Simulation summary

We ran r2SCAN+rVV10//rev-vdW-DF2 on θ-CuAl2(101), Al/Cu-terminated, covered by an atomic O adlayer (periodic surface cell of 1.41 square nanometres) (remark: not checked against measurements; lies above a mixture of thinner and denser layers in rev-vdW-DF2) and found that its E_f per adsorbate at 2.1 nm⁻² (average, referenced to O2(g)) is -4.29 eV and its E_f per adsorbate at 4.3 nm⁻² (average, referenced to O2(g)) is -4.23 eV.
When I/RuAl(110) adlayer system with atomic I on the mixed Al/Ru termination (periodic surface cell of 1.01 square nanometres) is calculated with optB88-vdW//rev-vdW-DF2 (remark: not checked against measurements), the E_f per adsorbate at 1.0 nm⁻² (average, referenced to I2(g)) is -2.10 eV, the E_f per adsorbate at 2.0 nm⁻² (average, referenced to I2(g)) is -2.18 eV, the E_f per adsorbate at 3.0 nm⁻² (average, referenced to I2(g)) is -2.15 eV, the E_f per adsorbate at 3.9 nm⁻² (average, referenced to I2(g)) is -2.15 eV, the E_f per adsorbate at 4.9 nm⁻² (average, referenced to I2(g)) is -2.03 eV and the E_f per adsorbate at 5.9 nm⁻² (average, referenced to I2(g)) is -1.94 eV.
We ran rev-vdW-DF2 on C5H5 adsorbed on Rh(100) (periodic surface cell of 1.82 square nanometres) (remark: not checked against measurements) and found that its average formation energy per adsorbate at a coverage of 0.6 nm⁻², relative to gas-phase CH4 and H2 is 3.13 eV, its average formation energy per adsorbate at a coverage of 1.1 nm⁻², relative to gas-phase CH4 and H2 is 3.15 eV, its average formation energy per adsorbate at a coverage of 1.7 nm⁻², relative to gas-phase CH4 and H2 is 3.19 eV, its average formation energy per adsorbate at a coverage of 2.2 nm⁻², relative to gas-phase CH4 and H2 is 3.23 eV, its average formation energy per adsorbate at a coverage of 2.8 nm⁻², relative to gas-phase CH4 and H2 is 3.28 eV and its average formation energy per adsorbate at a coverage of 3.3 nm⁻², relative to gas-phase CH4 and H2 is 3.78 eV.
We ran optB88-vdW//rev-vdW-DF2 on adsorbed layer of B atoms on Ir(100) (periodic surface cell of 1.19 square nanometres) (remark: the surface itself rearranges) and found that its average formation energy per adsorbate at a coverage of 15.9 nm⁻², relative to gas-phase BH3 and H2 is -1.63 eV, its average formation energy per adsorbate at a coverage of 20.1 nm⁻², relative to gas-phase BH3 and H2 is -1.52 eV and its average formation energy per adsorbate at a coverage of 23.5 nm⁻², relative to gas-phase BH3 and H2 is -1.15 eV.
When an adlayer of Al(CH3) on the Al-terminated (10-11) surface of Ni2Al3 (periodic surface cell of 1.21 square nanometres) is calculated with optB88-vdW//rev-vdW-DF2 (remark: not checked against measurements; at best metastable in rev-vdW-DF2; a forced packing, past saturation), the integral formation energy per adsorbate at 11.6 nm⁻², Al(s)/CH4(g)/H2(g) references is 0.64 eV.
We ran optB88-vdW//rev-vdW-DF2 on a CH3O adlayer on Al-terminated D0₂₃ ZrAl3(110) (periodic surface cell of 1.47 square nanometres) (remark: not checked against measurements; the surface itself rearranges; at best metastable in rev-vdW-DF2; may be far too high, as forms that rebuild the surface were set aside) and found that its adlayer formation energy per adsorbate at 12.2 nm⁻², from CH4(g), H2O(g) and H2(g) is -0.15 eV and its adlayer formation energy per adsorbate at 16.3 nm⁻², from CH4(g), H2O(g) and H2(g) is 0.83 eV.
When an adlayer of atomic P on Al/Cu-terminated η2-CuAl(001) (axes b < c < a) (periodic surface cell of 1.23 square nanometres) is calculated with optB88-vdW//rev-vdW-DF2 (remark: not checked against measurements; the surface itself rearranges; lies above a mixture of thinner and denser layers in rev-vdW-DF2), the average formation energy per adsorbate at a coverage of 7.3 nm⁻², relative to gas-phase PH3 and H2 is -0.77 eV and the average formation energy per adsorbate at a coverage of 8.1 nm⁻², relative to gas-phase PH3 and H2 is -0.68 eV.